Computed values

According to r2SCAN, Fr2Cd2O3 (C2/m) has a mean Bader charge on francium atoms of 0.81 e, a mean Bader charge on cadmium atoms of 1.10 e and a mean Bader charge on oxygen atoms of -1.28 e.